Computed values

1. MnFe2Co2 (Fmmm): MEAM (force field) shear modulus (VRH average) 70.83 GPa, Hill-averaged Young's modulus 188.2 GPa, polycrystalline Poisson's ratio ν (Hill average) 0.328, polycrystalline longitudinal sound velocity 5.824 km s⁻¹, speed of sound (shear waves, polycrystal) 2.944 km s⁻¹, Debye temperature from elastic constants 434.6 K
2. Ti3Mo3Al2(10-10) surface (R32), 6.1 Å thin film: PBEsol average DOS within approximately ±0.2 eV of the Fermi level 1.016 states/eV per atom